With PBEsol, we obtain for the (001) surface of MnRhP (Pnma) (7.0 Å film) a work function of 4.47 eV.

With PBEsol, we obtain for the TiMn$_{2}$S$_{4}$(010) surface (C2/m, no. 12) (6.6 Å film) a work function of 5.01 eV.

With r²SCAN, we obtain for Bi substituting for Pb in NaHgPbSb (F-43m) (25% Bi) a lattice constant a of 7.687 Å, a mean distance from the doped site to its 8 nearest neighbours of 3.314 Å and a change in volume per atom of -0.339 %.

With r2SCAN+rVV10, we obtain for the neutral V$_\text{Cu}$ defect (site 4 of 4) in Cu$_{7}$Au$_{5}$ (C2/m, no. 12) (36-atom cell) a density of states within about 0.4 eV of the Fermi level of 0.285 states/eV per atom.

With PBEsol, we obtain for Mo$_{2}$VB$_{2}$ (P4/mbm, no. 127) a density of states within about 0.2 eV of the Fermi level of 0.515 states/eV per atom, a shear modulus (Hill average) of 205.8 GPa, a Young's modulus (Hill average) of 505.8 GPa, an elastic constant C11 of 589.4 GPa, an elastic constant C12 of 155.5 GPa and an elastic constant C13 of 186.0 GPa.

With HSE06, we obtain for the Zr$_{2}$Y$_{2}$O$_{7}$(010) surface (C2/m, no. 12) (9.4 Å film) an electron affinity of 1.67 eV.

Calculations on the SnInI$_{3}$(11-20) surface (R-3, no. 148) (8.0 Å film) with PBEsol yield a surface energy of 0.12 J/m2.

With MS2, we obtain for AlHgCdAgTe$_{4}$ (I-4, no. 82) (remark: doubtful: it includes the strain energy of another functional's geometry) an energy of mixing from AgHg2AlTe4 and AgCd2AlTe4 in the I-42m structure of 0.689 meV/atom.

Calculations on the Cu$_{2}$Ni$_{5}$Ti(100) surface (I4/mmm, no. 139) (7.2 Å film) with HSE06 yield a calculated band gap of 0.00 eV.

With r²SCAN, we obtain for the neutral P$_\text{Al}$ defect in AlCa$_{3}$Na$_{3}$P$_{4}$ (P6$_{3}$mc, no. 186) (44-atom cell) a mean outward shift of the defect site's first shell of neighbours of 0.014 Å and a largest shift of a host atom of 0.213 Å.

Calculations on Sc$_{4}$Y$_{2}$As$_{3}$Te$_{3}$ (P-1, no. 2) with WC (remark: doubtful: it includes the strain energy of another functional's geometry) yield a formation energy of -1.46 eV/atom.

With HSE06, we obtain for the HfScP$_{2}$(10-10) surface (R-3m, no. 166) (5.3 Å film) a calculated band gap of 0.00 eV.

Calculations on the In$_{2}$HgCu$_{2}$S$_{5}$(010) surface (Cm, no. 8) (5.9 Å film) with HISS yield an ionization energy of 5.41 eV.

Calculations on In substituting for Zn in HfTiZn2 (Fm-3m) (1 in 16) with HSE06 yield a density of states within about 0.4 eV of the Fermi level of 0.373 states/eV per atom.

With HSE06, we obtain for the neutral Li$_\text{i}$ defect in VMg$_{3}$O$_{4}$ (P2/c, no. 13) (32-atom cell) a calculated gap between filled and empty levels of 0.000 eV.

Calculations on the Se$_\text{Cl}$ defect in Ga$_{4}$La$_{3}$Cl (I4/mcm, no. 140) (1 in 4) with HSE06 yield a substitution energy of -0.45 eV.

Calculations on the AgY$_{2}$Se(110) surface (Cmcm, no. 63) (7.8 Å film) with r2SCAN+SOC yield a work function of 2.89 eV.

With PBEsol+SOC, we obtain for Ni4Zn (R-3m) a density of states within about 0.2 eV of the Fermi level of 1.385 states/eV per atom, a largest spin moment on one atom of 0.601 μB and a largest orbital moment on one atom, in size of 0.050 μB.

With LDA, we obtain for the (001) surface of MgY2F8 (C2/m) (4.3 Å film) (remark: doubtful: it includes the strain energy of another functional's geometry) a surface energy of 0.46 J/m2.

With PBEsol, we obtain for CoSn8 (P-62m) a volume of 24.4 Å³/atom.

Calculations on a neutral H interstitial in MnGaAl (P42/mmc) (24-atom cell) with r²SCAN yield a density of states within about 0.4 eV of the Fermi level of 0.402 states/eV per atom, a spin polarisation near the Fermi level of -13.38 %, a net spin moment of the cell of 15.66 μB and a largest spin moment on one atom of 2.612 μB.

With PBEsol, we obtain for the (001) surface of Y2SnTe4 (C2/m) (13.5 Å film) a surface energy of 0.89 J/m2.

With HISS, we obtain for Hf5TiCN5 (Pm) a density of states within about 0.4 eV of the Fermi level of 0.250 states/eV per atom.

With r²SCAN, we obtain for Ti$_{12}$C$_{3}$ON$_{2}$ (Cmm2, no. 35) a formation energy of -1.23 eV/atom.

With MS0, we obtain for the Si$_\text{As}$ defect (site 1 of 4) in ordered In$_{2.5}$Al$_{0.5}$NAs$_{2}$ (P3m1, no. 156) (1 in 12) (remark: doubtful: it includes the strain energy of another functional's geometry) a substitution energy of 1.57 eV.

Calculations on the (101) surface of Ti2RuNi2Al5 (P4/mmm) (8.6 Å film) with r2SCAN+rVV10 yield a work function of 3.99 eV.

Calculations on the BiRhCa(100) surface (Pnma, no. 62) (14.6 Å film) with BEEF-vdW yield a density of states within about 0.2 eV of the Fermi level of 0.580 states/eV per atom.

With r2SCAN+D3(BJ), we obtain for the neutral V$_\text{N}$ defect (site 1 of 3) in Al$_{5}$GaN$_{3}$As$_{3}$ (P1, no. 1) (24-atom cell) a density of states within about 0.4 eV of the Fermi level of 0.119 states/eV per atom.

Calculations on Pb$_{2}$AlHf$_{5}$ (I4/mcm, no. 140) with optB88-vdW (remark: doubtful: it includes the strain energy of another functional's geometry) yield a formation energy of -0.11 eV/atom.

Calculations on a thin film exposing the (100) face of MgRb$_{2}$HF$_{3}$ (about 10 Å thick ({100} on the underlying tetragonal axes), with Tl for the outermost Rb) with HSEsol yield an electron affinity of 2.48 eV.

With PET-OMAD-S (machine-learned potential), we obtain for Pd$_{4}$Sr$_{2}$As$_{3}$ (I-4m2, no. 119) a lowest optical phonon at the zone centre (negative if imaginary) of 58.56 cm⁻¹.

With TPSS, we obtain for Hf substituting for Ta in TaRhAl2 (P4/mmm) (1 in 8) (remark: doubtful: it includes the strain energy of another functional's geometry) a substitution energy of -0.39 eV.